We ran DFT-HSE06 on an N vacancy with added H near the interface of Al2O3 on GaN(0001) (0.9 Å into the GaN from interface 2, the N face, (000-1), of GaN against Al2O3) (remark: one site in one model; includes a wider rearrangement of the stack; not checked against measurements) and found that its binding energy of H (positive for bound) referenced to the H interstitial 5.1 Å deep in GaN, EF at the conduction-band minimum of GaN is 1.21 eV.